Computed values

compound  case  theory  remark  q_IAO(Si) in the ground state [e]
orthorhombic HfO₂(100)/amorphous SiO₂ stack  Si atom (bonded to 4 O at 1.60 to 1.67 Å; 2.3 Å from the defect's centre; 1.7 Å into the amorphous SiO2 from the interface) at interstitial H (charge +1; 1.4 Å into the amorphous SiO2 from the interface) in a stack  HSE06 hybrid DFT  one small model of the interface  1.82
SiO2 on 4H-SiC(1-100)  Si atom (bonded to 3 O at 1.56 to 1.57 Å; 2.1 Å from the defect's centre; 4.4 Å into the amorphous SiO2 from the interface) at an O vacancy (charge +2; 2.6 Å into the amorphous SiO2 from the interface) in a stack  HSE06 hybrid DFT  one small model of the interface  1.90
model 2 of the SiO₂/Si(111) interface  Si atom (bonded to 3 Si at 2.33 to 2.34 Å; 0.0 Å from the defect's centre; 1.6 Å into the Si from the interface) at a Si dangling bond (backed by three Si, a centre of the Pb family) (charge 0; spin moment 1 μB; 1.6 Å into the Si from the interface) in a stack  HSE06 hybrid DFT  one small model of the interface  -0.01